Relaxed structures from a DFT study of a Ga dangling bond (backed by three N) near the interface of SiO2 on the polar faces of Al0.25Ga0.75N

They can include metastable forms and reference structures, such as a clean host or a free molecule. Learned potentials proposed many of the starting structures, and made any amorphous part.

A reaction's end (Al20Ga59H8N75O73Si33), relaxed in r2SCAN:
268
Lattice="11.4786 0 0 -0.4415 11.4701 0 0.8757 -0.6175 24.9292" pbc="T T T"
N 2.265 8.829 0.435
N 8.46 7.169 0.492
N 4.586 11.046 0.573
N 9.365 4.146 0.671
N 6.208 4.883 0.735
N 3.261 5.707 0.704
N 0.123 6.436 0.684
N 5.391 7.917 0.671
N 0.997 3.383 0.834
N 10.718 9.55 0.83
N 7.744 10.308 0.827
N 1.837 0.402 0.856
N 10.336 1.125 0.92
N 7.186 1.891 0.856
N 4.094 2.687 0.947
Ga 7.995 5.395 1.245
Ga 1.884 7.019 1.248
Ga 10.257 7.7 1.221
Ga 4.059 9.283 1.201
Ga 6.754 0.071 1.334
Ga 3.704 0.836 1.291
Ga 11.117 4.688 1.32
Ga 7.181 8.502 1.298
Al 1.014 10.053 1.268
Al 0.555 1.646 1.447
Ga 8.972 2.381 1.391
Ga 2.747 3.966 1.413
Al 4.984 6.161 1.364
Al 9.447 10.843 1.415
Ga 5.872 3.158 1.488
N 7.989 5.435 3.231
N 1.931 6.998 3.239
N 10.231 7.707 3.198
N 7.114 8.471 3.244
N 4.064 9.211 3.205
N 1.058 9.97 3.186
N 6.729 0.077 3.285
N 3.682 0.842 3.269
N 0.584 1.635 3.31
N 8.926 2.395 3.334
N 2.765 3.986 3.347
N 11.127 4.678 3.267
N 4.964 6.205 3.266
N 9.399 10.783 3.289
N 5.865 3.194 3.4
Ga 10.735 9.489 3.84
Ga 1.906 0.316 3.861
Ga 10.277 1.113 3.905
Ga 4.077 2.642 3.931
Ga 0.989 3.428 3.932
Ga 9.348 4.199 3.909
Al 6.274 4.962 3.912
Al 3.22 5.735 3.896
Ga 0.122 6.468 3.856
Ga 8.469 7.208 3.875
Al 5.379 7.973 3.853
Al 2.339 8.745 3.863
Ga 7.613 10.261 3.895
Ga 4.527 11.007 3.899
Ga 7.162 1.862 3.954
N 1.886 0.324 5.811
N 10.261 1.102 5.838
N 6.273 4.956 5.81
N 3.186 5.738 5.801
N 0.139 6.435 5.832
N 8.467 7.227 5.827
N 5.363 8.008 5.766
N 2.355 8.719 5.791
N 10.717 9.496 5.789
N 7.136 1.826 5.892
N 4.064 2.635 5.873
N 0.949 3.437 5.864
N 9.393 4.203 5.856
N 7.564 10.294 5.851
N 4.545 10.991 5.867
Ga 0.557 1.615 6.436
Ga 8.926 2.389 6.438
Al 11.132 4.683 6.439
Al 1.879 6.963 6.405
Ga 10.248 7.719 6.427
Al 4.09 9.237 6.434
Ga 1.001 10.006 6.419
Ga 9.37 10.77 6.411
Al 6.709 0.073 6.465
Ga 3.652 0.828 6.46
Ga 5.843 3.172 6.489
Ga 2.736 3.943 6.454
Ga 8.028 5.446 6.505
Ga 4.961 6.23 6.498
Ga 7.124 8.49 6.478
N 11.129 4.652 8.325
N 1.88 6.936 8.309
N 9.361 10.76 8.345
N 6.694 0.09 8.361
N 3.613 0.867 8.422
N 0.578 1.572 8.377
N 8.917 2.377 8.356
N 5.804 3.209 8.45
N 2.767 3.897 8.398
N 10.21 7.736 8.371
N 7.078 8.461 8.443
N 4.121 9.209 8.35
N 0.995 10.057 8.389
N 7.98 5.421 8.458
N 5.007 6.224 8.496
Ga 10.241 1.089 8.941
Ga 0.065 6.448 8.924
Ga 2.328 8.731 8.894
Al 1.875 0.348 8.955
Ga 7.154 1.888 9.015
Al 4.065 2.651 8.966
Ga 0.979 3.379 9.019
Ga 9.362 4.151 9.016
Ga 3.223 5.667 9.041
Ga 10.675 9.507 8.998
Ga 7.588 10.266 8.982
Ga 4.504 11.014 9.016
Al 6.272 4.932 9.141
Ga 8.452 7.214 9.091
Al 5.37 7.987 9.142
N 10.231 1.101 10.846
N 4.034 2.663 10.827
N 11.573 6.476 10.843
N 2.288 8.676 10.847
N 1.864 0.343 10.879
N 9.386 4.089 10.933
N 7.609 10.278 10.897
N 7.214 1.891 10.953
N 0.949 3.291 10.965
N 3.151 5.704 11.039
N 8.472 7.217 11.032
N 10.688 9.54 10.989
N 4.455 10.987 11.013
N 6.277 4.917 11.104
N 5.295 8.054 11.119
Al 1.81 6.933 11.21
Ga 1.012 10.011 11.32
Ga 3.65 0.906 11.394
Ga 6.715 0.108 11.524
Al 0.476 1.525 11.496
Al 8.969 2.35 11.548
Ga 11.155 4.659 11.513
Ga 9.342 10.823 11.511
Ga 5.798 3.07 11.606
Ga 2.699 3.862 11.679
Ga 8.128 5.392 11.697
Ga 10.255 7.713 11.72
Ga 7.162 8.524 11.67
Al 3.898 9.282 11.699
Ga 4.94 6.206 11.808
O 11.712 0.947 13.123
O 5.314 2.15 13.139
O 9.309 2.136 13.239
H 2.755 3.745 13.199
O 11.442 5.165 13.233
H 10.504 7.87 13.223
O 2.907 9.478 13.199
O 6.915 -0.114 13.284
H 2.728 0.689 13.351
O 8.764 5.307 13.395
O 7.542 8.894 13.429
H 3.296 1.175 13.487
O 5.006 6.144 13.637
O 9.087 11.039 13.681
Si 10.309 1.083 13.93
Si 7.51 10.388 14.018
Si 10.16 5.26 14.202
Si 5.41 2.386 14.73
Si 3.152 9.285 14.815
O 6.525 3.565 14.91
Si 4.293 6.347 15.071
O 3.516 7.756 15.076
O 4.39 10.274 15.054
O 3.895 2.731 15.218
O 10.282 4.005 15.215
O 10.212 6.561 15.208
O 3.114 5.231 15.263
O 10.702 1.458 15.453
O 5.872 1.14 15.647
O 7.006 10.471 15.558
O 1.29 3.202 15.663
Si 2.812 3.751 15.848
O 1.903 9.594 15.818
Si 5.508 11.026 15.931
Si 11.193 2.937 15.985
O 7.94 5.568 16.032
Si 7.308 4.066 16.227
O 5.284 6.407 16.386
Si 9.106 6.685 16.366
O 8.732 8.27 16.572
O 10.955 9.733 16.712
O 8.332 2.955 16.8
Si 1.017 9.448 17.179
O 3.075 3.817 17.422
O 6.169 4.186 17.384
Si 9.518 9.42 17.42
O 5.112 10.67 17.446
O 10.812 3.029 17.57
O 8.608 10.736 17.726
Si 5.767 5.701 17.787
O 9.653 6.238 17.827
O 1.111 7.992 17.94
Si 9.276 2.943 18.129
O 1.512 10.586 18.249
O 7.083 6.272 18.598
Si 3.223 4.656 18.774
O 4.515 5.643 18.796
O 9.938 8.921 18.91
Si 5.492 -0.363 18.996
O 9.101 1.584 18.968
O 1.933 5.612 18.955
Si 8.609 5.784 18.987
Si 8.564 0.071 19.075
O 8.805 4.172 19.094
O 4.544 0.95 19.157
O 6.991 0.093 19.341
Si 1.468 7.123 19.288
Si 1.752 -0.323 19.768
O 4.554 9.793 19.836
O 3.432 3.488 19.857
O 2.132 1.236 19.958
O 2.696 7.89 20.004
Si 3.615 1.906 20.102
Si 10.044 9.845 20.246
O 11.263 10.894 20.201
O 11.701 6.898 20.329
O 9.043 6.49 20.366
O 8.735 10.769 20.366
Si 3.349 9.175 20.735
O 2.234 10.344 20.824
Si 10.318 7.135 21.125
O 10.189 8.728 21.384
O 4.331 1.923 21.545
O 5.768 -0.252 22.089
O 3.665 8.701 22.268
Si 5.233 1.158 22.615
O 10.187 6.471 22.638
O 6.159 8.623 23.142
O 5.334 4.173 23.222
O 1.563 7.298 23.208
O 11.481 4.232 23.277
O 2.733 4.696 23.324
O 6.433 1.926 23.397
O 10.156 1.899 23.371
O 8.766 4.104 23.36
O 7.403 6.246 23.384
O 1.522 0.875 23.483
O 4.673 6.596 23.518
O 8.732 8.322 23.54
Si 2.683 8.382 23.539
Ga 5.992 10.355 23.517
O 8.176 -0.57 23.557
O 10.313 10.347 23.621
O 4.106 0.633 23.742
Ga 7.005 3.715 23.719
Ga 1.164 5.563 23.656
Si 8.961 6.739 23.678
O 1.959 9.852 23.662
Si 10.186 3.446 23.782
Si 4.184 5.066 23.828
Si 6.143 7.221 23.82
Ga 11.255 0.59 23.867
Si 2.684 -0.066 24.023
Si 8.837 9.848 23.985
H 1.901 2.753 24.737
H 11.54 9.025 24.738
H 8.019 1.248 24.759
H 5.067 2.12 24.864

A reaction's end (Al20Ga59H8N75O73Si33), relaxed in r2SCAN:
268
Lattice="11.4786 0 0 -0.4415 11.4701 0 0.8757 -0.6175 24.9292" pbc="T T T"
N 2.256 8.828 0.428
N 8.451 7.171 0.49
N 4.576 11.043 0.566
N 9.354 4.146 0.664
N 6.199 4.882 0.729
N 3.252 5.707 0.697
N 0.113 6.435 0.676
N 5.383 7.914 0.664
N 7.174 1.89 0.848
N 0.986 3.383 0.827
N 10.707 9.548 0.822
N 7.734 10.305 0.816
N 1.824 0.399 0.852
N 10.325 1.125 0.914
N 4.082 2.688 0.941
Ga 7.984 5.395 1.239
Ga 1.874 7.017 1.241
Ga 10.247 7.699 1.215
Ga 4.05 9.28 1.193
Ga 6.744 0.07 1.324
Ga 3.694 0.835 1.28
Ga 11.106 4.688 1.313
Ga 7.17 8.502 1.293
Al 1.002 10.05 1.26
Al 0.544 1.646 1.441
Ga 8.959 2.381 1.382
Ga 2.735 3.967 1.407
Al 4.973 6.16 1.359
Al 9.435 10.842 1.404
Ga 5.861 3.157 1.481
N 7.975 5.435 3.225
N 1.918 6.996 3.233
N 10.218 7.705 3.191
N 7.1 8.471 3.238
N 4.05 9.209 3.195
N 1.044 9.967 3.178
N 6.716 0.077 3.274
N 3.67 0.842 3.259
N 0.571 1.637 3.304
N 8.91 2.395 3.325
N 2.751 3.986 3.341
N 11.114 4.677 3.261
N 4.95 6.203 3.262
N 9.384 10.781 3.278
N 5.851 3.194 3.394
Ga 1.893 0.314 3.848
Ga 0.108 6.468 3.848
Al 5.365 7.973 3.846
Ga 10.72 9.488 3.831
Ga 10.261 1.112 3.891
Ga 7.147 1.86 3.948
Ga 4.063 2.641 3.924
Ga 0.977 3.429 3.927
Ga 9.334 4.197 3.899
Al 6.261 4.96 3.907
Al 3.206 5.732 3.893
Ga 8.454 7.208 3.868
Al 2.326 8.744 3.854
Ga 7.598 10.262 3.887
Ga 4.514 11.005 3.887
N 1.87 0.322 5.795
N 10.242 1.101 5.822
N 9.377 4.202 5.846
N 6.258 4.953 5.805
N 3.169 5.733 5.804
N 0.123 6.435 5.824
N 8.45 7.226 5.819
N 5.346 8.009 5.759
N 2.34 8.717 5.781
N 10.697 9.494 5.778
N 7.544 10.294 5.841
N 7.117 1.824 5.885
N 4.048 2.636 5.866
N 0.936 3.438 5.863
N 4.528 10.988 5.85
Ga 3.638 0.822 6.448
Ga 0.538 1.608 6.415
Ga 8.909 2.387 6.426
Al 11.114 4.686 6.427
Al 1.861 6.965 6.395
Ga 10.23 7.719 6.418
Al 4.074 9.241 6.431
Ga 0.983 10.004 6.406
Ga 9.349 10.77 6.399
Al 6.685 0.07 6.462
Ga 5.825 3.169 6.487
Ga 2.725 3.935 6.458
Ga 8.013 5.446 6.497
Ga 4.949 6.231 6.485
Ga 7.108 8.491 6.47
N 8.901 2.377 8.343
N 11.104 4.657 8.317
N 1.859 6.939 8.303
N 4.103 9.212 8.345
N 9.335 10.76 8.331
N 6.663 0.087 8.354
N 3.595 0.862 8.391
N 0.552 1.569 8.351
N 2.753 3.889 8.427
N 10.191 7.73 8.362
N 7.062 8.46 8.434
N 0.97 10.053 8.367
N 5.785 3.206 8.451
N 7.962 5.421 8.451
N 4.991 6.226 8.488
Al 1.864 0.35 8.943
Ga 10.219 1.083 8.931
Ga 11.525 6.451 8.924
Ga 2.31 8.741 8.886
Ga 7.14 1.878 9.002
Al 4.06 2.607 8.977
Ga 0.931 3.365 8.97
Ga 9.337 4.148 9.008
Ga 3.207 5.692 9.001
Ga 10.648 9.508 8.979
Ga 7.559 10.271 8.975
Al 6.256 4.934 9.134
Ga 8.433 7.215 9.086
Al 5.354 7.994 9.132
Ga 4.464 11.027 9.054
N 1.819 0.339 10.816
N 10.209 1.103 10.835
N 11.558 6.473 10.845
N 2.262 8.688 10.839
N 7.204 1.886 10.931
N 4.029 2.614 10.85
N 9.373 4.085 10.928
N 7.58 10.284 10.888
N 0.92 3.285 10.951
N 8.455 7.22 11.029
N 10.647 9.532 10.97
N 4.416 10.991 11.016
N 6.273 4.932 11.098
N 3.131 5.711 11.057
N 5.284 8.041 11.104
Al 1.784 6.958 11.233
Ga 2.697 3.855 11.317
Ga 0.971 10.035 11.25
Ga 6.664 0.107 11.513
Al 0.469 1.484 11.477
Al 8.949 2.342 11.548
Ga 11.127 4.667 11.511
Ga 9.312 10.826 11.501
Ga 5.811 3.08 11.58
Ga 3.578 0.864 11.714
Ga 8.129 5.399 11.698
Ga 10.231 7.725 11.715
Ga 7.145 8.535 11.661
Al 3.894 9.276 11.695
Ga 4.954 6.219 11.823
O 11.688 0.967 13.111
H 3.175 0.871 13.195
O 9.289 2.15 13.243
O 5.421 2.274 13.155
O 11.505 5.116 13.239
H 10.505 7.855 13.216
O 2.996 9.256 13.232
O 6.902 -0.086 13.274
H 2.814 3.463 13.308
H 2.195 3.914 13.272
O 8.834 5.33 13.378
O 7.514 8.912 13.421
O 4.951 6.136 13.653
O 9.069 11.05 13.674
Si 10.297 1.094 13.924
Si 7.487 10.409 14.009
Si 10.213 5.252 14.211
Si 5.438 2.439 14.74
Si 3.201 9.252 14.851
O 6.54 3.614 14.989
Si 4.323 6.335 15.132
O 4.354 10.347 15.05
O 3.906 2.805 15.172
O 10.322 3.998 15.224
O 10.269 6.548 15.222
O 3.086 5.263 15.3
O 3.661 7.786 15.285
O 10.714 1.456 15.447
O 6.985 10.494 15.551
O 5.87 1.185 15.658
O 1.322 3.21 15.701
O 1.906 9.549 15.803
Si 2.837 3.772 15.897
Si 5.491 11.066 15.925
Si 11.22 2.921 15.998
O 8.009 5.541 16.075
Si 7.362 4.048 16.294
O 5.351 6.28 16.413
Si 9.164 6.669 16.388
O 8.764 8.249 16.575
O 10.97 9.728 16.722
O 8.394 2.92 16.818
Si 1.035 9.436 17.172
Si 9.536 9.407 17.427
O 5.112 10.699 17.445
O 3.161 3.811 17.454
O 6.273 4.14 17.501
O 10.86 3.003 17.587
O 8.619 10.72 17.732
Si 5.831 5.656 17.85
O 9.717 6.238 17.852
O 1.121 7.988 17.953
Si 9.327 2.917 18.154
O 1.54 10.581 18.233
O 7.143 6.269 18.634
Si 3.266 4.66 18.809
O 1.976 5.618 18.942
O 4.572 5.627 18.853
O 9.947 8.9 18.916
Si 5.506 -0.348 18.998
O 9.145 1.562 18.995
Si 8.671 5.773 19.007
Si 8.583 0.055 19.085
O 8.869 4.16 19.106
O 4.566 0.969 19.175
O 7.01 0.096 19.343
Si 1.498 7.122 19.293
Si 1.763 -0.327 19.749
O 4.567 9.807 19.836
O 2.139 1.233 19.942
O 3.427 3.492 19.895
O 2.728 7.89 20.003
Si 3.615 1.906 20.115
Si 10.064 9.831 20.246
O 11.271 10.892 20.172
O 11.746 6.879 20.349
O 9.095 6.473 20.392
O 8.745 10.74 20.376
Si 3.364 9.184 20.734
O 2.237 10.342 20.815
Si 10.365 7.129 21.145
O 10.242 8.723 21.39
O 4.309 1.916 21.568
O 5.765 -0.252 22.086
O 3.668 8.714 22.271
Si 5.226 1.152 22.623
O 10.215 6.475 22.664
O 6.162 8.618 23.133
O 5.329 4.174 23.215
O 1.566 7.293 23.197
O 11.48 4.219 23.273
O 2.727 4.696 23.317
O 6.425 1.925 23.402
O 10.145 1.896 23.366
O 8.76 4.103 23.35
O 7.406 6.247 23.378
O 8.167 -0.57 23.55
O 1.517 0.875 23.476
O 4.67 6.595 23.509
O 8.734 8.323 23.522
Si 2.678 8.383 23.534
Ga 5.985 10.349 23.512
Ga 1.155 5.561 23.648
O 10.306 10.35 23.616
O 4.104 0.616 23.75
Ga 6.999 3.715 23.714
Si 8.963 6.742 23.676
O 1.944 9.848 23.657
Si 10.179 3.443 23.775
Si 4.178 5.066 23.82
Si 6.142 7.217 23.812
Ga 11.249 0.592 23.861
Si 2.673 -0.071 24.02
Si 8.83 9.848 23.975
H 1.89 2.754 24.731
H 11.53 9.022 24.729
H 8.005 1.248 24.751
H 5.057 2.126 24.859

A reaction's end (Al20Ga59H8N75O73Si33), relaxed in r2SCAN:
268
Lattice="11.4786 0 0 -0.4415 11.4701 0 0.8757 -0.6175 24.9292" pbc="T T T"
N 2.265 8.83 0.432
N 8.461 7.17 0.489
N 4.586 11.047 0.571
N 9.365 4.147 0.668
N 6.208 4.884 0.732
N 3.262 5.708 0.701
N 0.124 6.437 0.681
N 5.391 7.918 0.668
N 0.997 3.384 0.831
N 10.718 9.551 0.827
N 7.745 10.309 0.824
N 1.837 0.403 0.853
N 10.336 1.126 0.917
N 7.186 1.892 0.853
N 4.094 2.688 0.944
Ga 7.995 5.396 1.242
Ga 1.884 7.02 1.245
Ga 10.257 7.701 1.218
Ga 4.059 9.284 1.198
Ga 6.754 0.072 1.331
Ga 3.704 0.837 1.288
Ga 11.117 4.69 1.317
Ga 7.182 8.503 1.295
Al 1.014 10.054 1.265
Al 0.556 1.647 1.444
Ga 8.972 2.383 1.388
Ga 2.747 3.967 1.41
Al 4.984 6.162 1.361
Al 9.447 10.844 1.412
Ga 5.873 3.159 1.485
N 7.99 5.436 3.228
N 1.931 6.999 3.236
N 10.232 7.708 3.195
N 7.114 8.472 3.241
N 4.064 9.212 3.203
N 1.058 9.971 3.183
N 6.729 0.078 3.282
N 3.682 0.843 3.266
N 0.584 1.636 3.307
N 8.927 2.396 3.331
N 2.765 3.988 3.344
N 11.127 4.679 3.264
N 4.964 6.206 3.263
N 9.399 10.784 3.286
N 5.865 3.196 3.397
Ga 10.735 9.49 3.837
Ga 1.906 0.317 3.858
Ga 10.277 1.115 3.902
Ga 4.077 2.643 3.928
Ga 0.989 3.429 3.929
Ga 9.349 4.2 3.906
Al 6.274 4.963 3.909
Al 3.22 5.736 3.893
Ga 0.122 6.469 3.853
Ga 8.469 7.209 3.872
Al 5.379 7.974 3.85
Al 2.339 8.746 3.86
Ga 7.614 10.263 3.892
Ga 4.528 11.008 3.896
Ga 7.163 1.863 3.951
N 1.887 0.326 5.808
N 10.262 1.103 5.835
N 6.274 4.957 5.807
N 3.186 5.739 5.798
N 0.139 6.436 5.829
N 8.468 7.229 5.824
N 5.363 8.01 5.763
N 2.355 8.72 5.788
N 10.717 9.497 5.786
N 7.564 10.295 5.848
N 7.136 1.827 5.889
N 4.064 2.636 5.87
N 0.95 3.438 5.861
N 9.394 4.204 5.853
N 4.545 10.992 5.864
Ga 0.557 1.616 6.434
Ga 8.926 2.39 6.435
Al 11.133 4.684 6.437
Al 1.879 6.964 6.403
Ga 10.248 7.72 6.424
Al 4.09 9.239 6.431
Ga 1.002 10.007 6.416
Ga 9.37 10.772 6.408
Al 6.709 0.074 6.462
Ga 3.653 0.829 6.458
Ga 5.843 3.173 6.486
Ga 2.737 3.944 6.451
Ga 8.029 5.447 6.502
Ga 4.961 6.231 6.495
Ga 7.124 8.491 6.475
N 11.13 4.653 8.322
N 1.88 6.937 8.306
N 4.121 9.21 8.347
N 9.362 10.761 8.342
N 6.694 0.092 8.358
N 3.614 0.868 8.42
N 0.578 1.574 8.374
N 8.918 2.378 8.353
N 5.805 3.21 8.447
N 2.767 3.898 8.395
N 10.21 7.737 8.368
N 7.079 8.462 8.44
N 0.995 10.058 8.386
N 7.98 5.422 8.455
N 5.008 6.225 8.493
Ga 10.241 1.09 8.938
Ga 0.065 6.449 8.921
Ga 2.328 8.732 8.891
Al 1.875 0.35 8.951
Ga 7.154 1.889 9.012
Al 4.066 2.653 8.964
Ga 0.98 3.38 9.016
Ga 9.363 4.152 9.014
Ga 3.223 5.668 9.039
Ga 10.675 9.508 8.995
Ga 7.588 10.267 8.979
Ga 4.504 11.015 9.013
Al 6.272 4.933 9.138
Ga 8.453 7.215 9.088
Al 5.371 7.988 9.139
N 10.232 1.102 10.843
N 4.035 2.664 10.824
N 11.573 6.478 10.84
N 2.288 8.678 10.845
N 1.864 0.344 10.876
N 9.386 4.09 10.931
N 7.609 10.279 10.894
N 7.215 1.892 10.95
N 0.949 3.293 10.963
N 3.151 5.705 11.037
N 8.473 7.218 11.029
N 10.687 9.541 10.986
N 4.456 10.988 11.01
N 6.278 4.918 11.101
N 5.296 8.055 11.116
Al 1.811 6.934 11.207
Ga 1.011 10.012 11.315
Ga 3.65 0.907 11.391
Ga 6.716 0.109 11.521
Al 0.477 1.526 11.493
Al 8.969 2.351 11.545
Ga 11.155 4.66 11.51
Ga 9.342 10.824 11.508
Ga 5.799 3.071 11.603
Ga 2.7 3.864 11.676
Ga 8.128 5.393 11.694
Ga 10.256 7.714 11.717
Ga 7.163 8.525 11.667
Al 3.9 9.283 11.697
Ga 4.941 6.207 11.805
O 11.712 0.948 13.12
O 5.317 2.152 13.137
O 9.31 2.138 13.237
H 2.756 3.747 13.196
O 11.442 5.166 13.23
H 10.505 7.871 13.22
O 2.912 9.476 13.198
O 6.915 -0.114 13.281
H 2.731 0.69 13.347
O 8.765 5.308 13.393
O 7.544 8.895 13.426
H 3.298 1.177 13.483
O 5.008 6.148 13.634
O 9.088 11.04 13.677
Si 10.31 1.085 13.927
Si 7.511 10.388 14.014
Si 10.161 5.262 14.2
Si 5.412 2.387 14.729
Si 3.154 9.285 14.814
O 6.525 3.566 14.91
Si 4.294 6.348 15.07
O 3.516 7.755 15.079
O 4.392 10.272 15.056
O 3.896 2.729 15.217
O 10.283 4.006 15.212
O 10.213 6.562 15.205
O 3.117 5.23 15.259
O 10.702 1.459 15.45
O 5.874 1.14 15.644
O 7.009 10.471 15.555
O 1.291 3.203 15.661
Si 2.813 3.751 15.846
O 1.903 9.595 15.815
Si 5.512 11.026 15.93
Si 11.194 2.938 15.982
O 7.942 5.569 16.031
Si 7.309 4.066 16.226
O 5.287 6.406 16.384
Si 9.107 6.686 16.365
O 8.733 8.271 16.57
O 10.955 9.734 16.71
O 8.334 2.955 16.798
Si 1.018 9.449 17.176
O 3.077 3.819 17.419
O 6.172 4.186 17.384
Si 9.519 9.421 17.419
O 5.119 10.671 17.446
O 10.814 3.03 17.567
O 8.607 10.736 17.725
Si 5.769 5.702 17.786
O 9.655 6.239 17.825
O 1.111 7.993 17.938
Si 9.278 2.943 18.127
O 1.514 10.587 18.246
O 7.085 6.273 18.596
Si 3.225 4.658 18.772
O 4.516 5.644 18.794
O 9.939 8.922 18.908
Si 5.495 -0.362 18.996
O 9.104 1.585 18.966
O 1.935 5.614 18.952
Si 8.611 5.785 18.985
Si 8.565 0.073 19.075
O 8.807 4.173 19.091
O 4.545 0.951 19.155
O 6.993 0.096 19.344
Si 1.469 7.124 19.285
Si 1.753 -0.322 19.765
O 4.556 9.794 19.834
O 3.434 3.489 19.854
O 2.133 1.238 19.954
O 2.697 7.892 20.001
Si 3.616 1.907 20.099
Si 10.046 9.846 20.244
O 11.265 10.894 20.199
O 11.703 6.898 20.326
O 9.045 6.491 20.364
O 8.738 10.771 20.366
Si 3.351 9.176 20.733
O 2.236 10.346 20.821
Si 10.32 7.136 21.123
O 10.192 8.729 21.382
O 4.331 1.924 21.542
O 5.767 -0.251 22.086
O 3.665 8.702 22.265
Si 5.233 1.159 22.613
O 10.188 6.472 22.636
O 6.16 8.624 23.138
O 5.334 4.175 23.219
O 1.563 7.299 23.205
O 11.481 4.232 23.274
O 2.734 4.697 23.321
O 6.433 1.927 23.394
O 10.157 1.9 23.368
O 8.766 4.105 23.356
O 7.404 6.247 23.381
O 1.522 0.876 23.48
O 4.673 6.597 23.515
O 8.732 8.323 23.537
Si 2.684 8.383 23.536
Ga 5.992 10.356 23.514
O 8.176 -0.569 23.554
O 10.313 10.348 23.618
O 4.106 0.635 23.74
Ga 7.005 3.715 23.716
Ga 1.164 5.564 23.653
Si 8.961 6.74 23.675
O 1.959 9.853 23.659
Si 10.186 3.447 23.779
Si 4.185 5.067 23.825
Si 6.144 7.222 23.817
Ga 11.255 0.591 23.864
Si 2.684 -0.065 24.02
Si 8.838 9.849 23.982
H 1.901 2.754 24.734
H 11.54 9.026 24.735
H 8.019 1.249 24.756
H 5.068 2.121 24.861
